Formula, Space group, Functional, Average volume per atom [Å3/atom]
NbTi2N3, Immm, PET-OMat-S (machine-learned potential), 10.1
GeC, R-3m, GFN1-xTB (tight binding), 12.9